First-principles data

the reaction CCHCCHCC* → CCHCC* + CHC* on Ru(10-15); optB88-vdW//rev-vdW-DF2 (remark: not checked against measurements); reaction energy E_rxn, non-interacting separate adsorbates -0.52 eV